crystal; case; functional; effective number of nearest neighbors of Ge; mean Ge bond length [angstrom]; effective number of nearest neighbors of Hf; mean Hf bond length [angstrom]; effective number of nearest neighbors of Zr; mean Zr bond length [angstrom]
Ge-substituted Pbca Hf0.75Zr0.25O2 (antipolar orthorhombic), Ge/(all cations) = 3.12%; stress-free, Hf23Zr8GeO64 SQS supercell, one configuration; r²SCAN+rVV10; 5.8; 1.955; 6.8; 2.133; 6.8; 2.146